{"formula": "Pt2SeS", "sg": "Fmmm", "case": "-2.25% uniaxial strain along [100]", "xc": "OFR2", "E(ε) − E(0) [meV per atom]": 4.325, "tension-positive uniaxial stress [GPa]": -2.964}
{"formula": "SrAg₂Ga", "sg": "#166", "case": "ε = +1.6% along [1-100], all other strain components zero", "xc": "PBEsol", "remark": "doubtful", "E(ε) − E(0) [meV per atom]": 1.988}